DFT results

Crystal, Symmetry, Theory, Remark, Electron effective mass m* [m0]
Mg2Cd2S3Se, Cm, r2SCAN, -, 0.21
Zr2N2O, I4/mmm, GAM, doubtful, 0.37
Li2TlAsSe4, I-42m, HSE06, -, 0.88
Sr2NF, Fd-3m, r2SCAN, -, 0.39
Cu2HgSiS3Se, Cm, HSE06, -, 0.19
Sc4CuAg3O8, Imm2, PBEsol, -, 0.65
Ag2CuPS4, Aem2, r2SCAN, -, 0.23
CdHg2Zn2Te5, C2, PBEsol, doubtful: the gap is so narrow that the bands may be inverted, 0.02